Calculated properties

[r2SCAN+rVV10//rev-vdW-DF2] the reaction H2O* → OH* + H* on Ru(0001) precovered with 2.9 tmm per nm², 1.02 nm² cell, tmm: trimethylenemethane (remark: the same calculation in rev-vdW-DF2 missed its lab check on clean surfaces' barriers): activation barrier from the adsorbed reactant = 0.48 eV, reverse activation barrier from the separately adsorbed products = 1.20 eV, energy of the transition state relative to the gas-phase reactant = 0.26 eV
[r2SCAN+rVV10//rev-vdW-DF2] dissociation of adsorbed cyclo[C(CH3)CH2CH2CH2CH] into cyclo[C(CH3)CH2CH2CHCH]* and H* on Ir(100) (remark: the same calculation in rev-vdW-DF2 missed its lab check): activation barrier from the adsorbed reactant = 0.35 eV, energy of the transition state relative to the gas-phase reactant = -1.78 eV
[rev-vdW-DF2] *MoO2Br2 → *MoOBr2 + *O on CH3*-precovered Mo(321), 7.2 CH3* nm⁻², cell cross-section 1.11 nm^2 (remark: this method missed its lab check on clean surfaces' barriers; the layer rearranges into a higher form than its reference, and a lower one may exist; the barrier may be too high, as the path starts above the reactants' lowest state; the search may have missed a lower arrangement of the layer): activation barrier from the adsorbed reactant = 0.90 eV
[optB88-vdW//rev-vdW-DF2] reaction Rh(EtCp)(chd)* → Rh(EtCp)* + chd* on Rh(111) precovered with 10.2 H per nm², 1.57 nm² cell, chd: 1,3-cyclohexadiene (remark: the same calculation in rev-vdW-DF2 missed its lab check on clean surfaces' barriers; DFT didn't follow the whole path): activation barrier from the adsorbed reactant = 2.27 eV, energy of the transition state relative to the gas-phase reactant = 0.90 eV